Crystal & Space group & Case & Functional & Result \\
\hline
Y2Ir4ZnGa3 & P-4m2, no. 115 & - & r2SCAN meta-GGA & 4s-projected electron count per Ga site in the occupied bands 1.2; occupied Ga 4s band centre relative to EF -7.36 eV; 4p-projected electron count per Ga site in the occupied bands 2.3; occupied Ga 4p band centre relative to EF -3.56 eV \\
Cu3As & Pmmn, no. 59 & - & r2SCAN meta-GGA & intensity reflection coefficient at 450 nm 58 %; intensity reflection coefficient at 550 nm 62 %; intensity reflection coefficient at 633 nm 61 %; intensity reflection coefficient at 650 nm 60 % \\
Bi3W2SbO12 & P1, no. 1 & - & r2SCAN meta-GGA & Vzz at the Sb nucleus -37.9 ×10²¹ V/m²; (Vxx − Vyy)/Vzz at the Sb site 0.27; magnitude of CQ(Sb) 498 MHz; highest Sb NQR frequency 147 MHz \\
GdYZn2As2O2 & P4mm, no. 99 & - & r2SCAN meta-GGA & magnitude of CQ(O) 0.309 MHz; highest O NQR frequency 0.089 MHz \\
Sr4TaVO8 & Cmmm, no. 65 & - & r²SCAN+U & electron effective mass along b 2.1 m_0; effective mass of electrons along the crystallographic a axis 2.6 m_0; electron effective mass me* along the c direction 6.5 m_0 \\
Ag2Sc2NpS6 & C2/m, no. 12 & - & r2SCAN meta-GGA & 3p-projected electron count per S site in the occupied bands 4.7; occupied S 3p band center relative to the valence band maximum -2.51 eV \\
Ba2SrGa2As4 & C2/m, no. 12 & - & r²SCAN+rVV10 & C44 15.6 GPa; C55 22.0 GPa; C66 29.5 GPa; C15 2.9 GPa; C25 -2.0 GPa; C35 8.7 GPa \\
CH5NTeZn & Pbca & - & HSE06 hybrid DFT & computed minimum direct band gap 3.88 eV; computed fundamental gap including spin–orbit effects 3.65 eV; computed Eg^dir (with SOC) 3.65 eV \\
La6Zn3Al & P2_1/m, no. 11 & - & r2SCAN meta-GGA & plasma frequency 1.69 eV; root mean square (RMS) electron velocity on the Fermi surface 1.89 ×10⁵ m/s; λ × ρ0 35.6 ×10⁻¹⁶ Ω m²; ωp,min 1.53 eV; plasma frequency along the direction where it is highest 1.86 eV; ρλ product along the best axis 29.6 ×10⁻¹⁶ Ω m² \\
Tl3TbAs2O6 & P-3m1 & - & r2SCAN meta-GGA & hole effective mass in the ab plane 1.9 m_0; hole effective mass along the c axis 0.62 m_0 \\
Ti2Ru3Ga & P-3m1 & - & r2SCAN meta-GGA & imaginary part of the interband dielectric function at 0.5 eV 40; imaginary part of the interband dielectric function at 0.75 eV 25; imaginary part of the interband dielectric function at 1 eV 16; imaginary part of the interband dielectric function at 1.25 eV 12; imaginary part of the interband dielectric function at 1.5 eV 13; imaginary part of the interband dielectric function at 2 eV 30 \\
ZrTiRu & P4/nmm, no. 129 & Mössbauer signal from 99Ru nuclei & r2SCAN meta-GGA & Ru isomer shift relative to Ru metal 0.01 mm/s; Ru Mössbauer quadrupole coupling constant e²qQ 0.02 mm/s; Vzz at the Ru nucleus 0.23 ×10²¹ V/m²; (Vxx − Vyy)/Vzz at the Ru site 0.00 \\
FrNa2NbSe4 & I-42m, no. 121 & - & r²SCAN+SOC & SOC-corrected r2SCAN band gap 1.97 eV \\
TiPd3In & C2/m & - & r2SCAN meta-GGA & partial DOS of Ti 3d states at EF per eV and Ti atom 0.86; partial DOS of Pd 4d states at EF per eV and Pd atom 0.15; partial DOS of In 5s states at EF per eV and In atom 0.052; partial DOS of In 5p states at EF per eV and In atom 0.28 \\
Ti2TaPd & P4/mmm, no. 123 & - & r2SCAN meta-GGA & density of states at the Fermi energy including spin-orbit interaction 0.83 per eV per atom \\
Fe3Rh3Pt2 & Pmmm, no. 47 & - & r2SCAN meta-GGA & d ln μ/d ln V of the magnetic moment μ 0.55; inverse volume compressibility 227 GPa \\